Calculated properties

We ran r²SCAN+U on W₂ZnCuO₈ [#1] and found that its computed band gap is 1.19 eV. We ran PET-MAD corrected by r²SCAN, by classical dynamics at 300 K on Ta₂ZrB₆ [#191] (temperature: 1600) and found that its linear thermal expansion at 300 K in dynamics under a potential corrected by DFT is 8.4 10⁻⁶/K.